DFT results

[r²SCAN] hexagonal InPdHo (#189): reflectance at 450 nm = 50 %, reflectance at 550 nm = 47 %, reflectance at 633 nm = 49 %, reflectance at 650 nm = 51 %
[r²SCAN] orthorhombic Al3Ca2 (#43): elastic stiffness C11 = 84.7 GPa, elastic stiffness C12 = 39.9 GPa, elastic stiffness C13 = 18.9 GPa, elastic stiffness C22 = 68.6 GPa, elastic stiffness C23 = 30.8 GPa, elastic stiffness C33 = 87.1 GPa
[r²SCAN+rVV10] monoclinic ClF6B (#14): ∂E_g/∂p = -10.8 meV/GPa, calculated change in band gap per unit volumetric strain = 0.17 eV, calculated dE_g^dir/d ln V = 0.02 eV, bulk modulus −V(∂P/∂V) = 15.9 GPa
[r²SCAN] BaCa2LaAu4 (R-3m): ħω_p (intraband, unscreened) = 4.03 eV, minimum unscreened plasma energy over polarizations = 2.83 eV, lowest plasmon energy ħω_pl = 2.63 eV, width Δ(ħω) of the transparency band above the plasmon = 0.00 eV, −Re(ε)/Im(ε) at a wavelength of 633 nm = 1.2, solar absorptance α_s (opaque) = 40 %
[r²SCAN] NiRu3P4 (Pm): NN Ru–P separation = 2.29 Å, NN Ni–P separation = 2.30 Å
[r²SCAN+U] CaFeTeO6 (P-31c): absolute value of the spin moment μ_S at the Fe site (SOC included) = 3.39 μ_B, net spin moment μ_S from a spin-orbit calculation = 4.00 μB per formula unit
[r²SCAN] MnP-type RhSb: average partial charge on rhodium by Bader partitioning = -0.47 e, average partial charge on antimony by Bader partitioning = 0.47 e
[r²SCAN shifted to the HSE06 gap + SOC] gamma-BiB3O6: refractive index at 589 nm for light polarized at 3° to a = 2.02, refractive index n_b at 589 nm = 2.02, refractive index n for 589 nm light polarised almost normal to the a–b plane = 2.08; vs lab value: BiB3O6 (C2): refractive index = 1.784 (single crystal, at 1064 nm, middle principal value, 298 K)
[HSE] monoclinic Ga4MnZnS8 (#5): calculated band gap = 3.39 eV
[r²SCAN+U] Ba2CoB6O12 (R-3): K_0 = 70 GPa
[r²SCAN] orthorhombic In9Mg2Sr3 (#71): real part ε_1 of the complex permittivity for 633 nm light = -2.8, imaginary relative permittivity (2nk) at 633 nm = 28
[r²SCAN] La12Ni6Ag (Im-3): K_0 = 38 GPa